DFT results

* α-quartz SiO2(0001) with 9.7 geminal silanols per nm², reaction O-H* + HfCl4 → O-HfCl3* + HCl (first ligand exchange), A = 1.44 nm² per surface cell: ωB97M-V//r2SCAN+rVV10 (remark: r2SCAN+rVV10 missed its lab check on barriers; a higher saddle may lie on the way) activation barrier (from the adsorbed state) 0.95 eV, transition-state energy (relative to the separated reactants) -0.38 eV, reverse barrier (from the adsorbed products) 0.50 eV, overall barrier (largest rise from any state to a later one, desorption included) 0.95 eV
* β-Si3N4(0001) with 6.0 NH2 and 6.0 NH per nm², reaction N-H* + Si(nPr)Cl3 → N-Si(nPr)Cl2* + HCl (first ligand exchange), 1.50 nm² cell: HSE06-D3(BJ)//r2SCAN+rVV10 (remark: r2SCAN+rVV10 missed its lab check on barriers) activation barrier (from the adsorbed state) 0.51 eV, transition-state energy (relative to the separated reactants) -0.11 eV
* Si0.5Ge0.5(100), with OH on each dimer's Si and H on its Ge, on alternate sides of the row, reaction O-H* + SiMe3(NMe2) → O-SiMe3* + HNMe2 (SiMe3(NMe2) = (dimethylamino)trimethylsilane), A = 1.22 nm² per cell: optB88-vdW//r2SCAN+rVV10 (remark: r2SCAN+rVV10 missed its lab check on barriers; one random arrangement of the alloy) activation barrier (from the adsorbed state) 0.46 eV, transition-state energy (relative to the separated reactants) -0.53 eV
* otherwise clean Si(001)-2×1, reaction PH* → P* + H* (decomposition of an adsorbed fragment; the group's H moves to a surface Si atom that is bonded to its site) bridging neighbouring atoms of two dimers in one row (Si and Si), 2.36 nm² cell: rev-vdW-DF2//r2SCAN+rVV10 (remark: r2SCAN+rVV10 missed its lab check on barriers; a state with two lone dangling bonds may have a lower, spin-polarized form; other bonds change too; the path was followed in a higher electronic state; the surface rearranged as it relaxed) activation barrier (from the start of the path) 0.88 eV, reverse barrier 0.86 eV
* H-terminated 4H-SiC(000-1) with bilayer steps, reaction SiH4(g) + H* → SiH3* + H2(g) (exchange with a surface group; the molecule's Si atom gives one of its own H atoms to the leaving group, and takes the surface's) at a surface Si atom at a step's edge, A = 2.62 nm² per surface cell: RPBE//r2SCAN+rVV10 (remark: not checked against measurements) activation barrier (from the adsorbed state) 2.23 eV, transition-state energy (relative to the separated reactants) 2.35 eV, reverse barrier (from the adsorbed products) 1.83 eV, overall barrier (largest rise from any state to a later one, desorption included) 2.35 eV
* a-HfO2 with a surface OH coverage of 6.7 per nm², reaction OH* + Hacac → acac* + H2O (Hacac = acetylacetone (enol)), A = 1.19 nm² per cell: r2SCAN+rVV10 (remark: this method missed its lab check on barriers; one patch of a glass that a learned potential made) activation barrier (from the adsorbed state) 0.36 eV, transition-state energy (relative to the separated reactants) -1.05 eV